gas-phase formation of Rh(C2H5)F5 and Zn(C2H5)F from RhF6 and Zn(C2H5)2 via ligand exchange; ωB97M-V//ωB97X-D3(BJ) (remark: not checked against measurements); enthalpy of TS 2 of 2 at 298 K relative to the separated reactants, quartet surface -433.8 kJ mol⁻¹
gas-phase formation of Rh(CH2CHCH2)2Cl and Ti(CH2CHCH2)Cl3 from Rh(CH2CHCH2)3 and TiCl4 via ligand exchange; PW6B95-D3(BJ)//ωB97X-D3(BJ) (remark: not checked against measurements; part of the path wasn't followed, so the barrier may be higher; a lower saddle may exist); TS enthalpy at 298 K relative to separated reactants (singlet pathway, step 2 of 2) 50.6 kJ mol⁻¹
the gas-phase ligand exchange TiI4 + In(CH3)3 → Ti(CH3)I3 + In(CH3)2I; ωB97M-V//ωB97X-D3(BJ) (remark: not checked against measurements; part of the path wasn't followed, so the barrier may be higher); relative enthalpy ΔH of the singlet TS at 298 K (separated reactants as zero) 7.1 kJ mol⁻¹
gas-phase formation of WO2(CH3)Cl and Ga(CH3)2Cl from WO2Cl2 and Ga(CH3)3 via ligand exchange; ωB97M-V//ωB97X-D3(BJ) (remark: not checked against measurements; DFT didn't confirm the whole path; part of the path wasn't followed, so the barrier may be higher); relative enthalpy ΔH of the singlet TS at 298 K (separated reactants as zero) -12.6 kJ mol⁻¹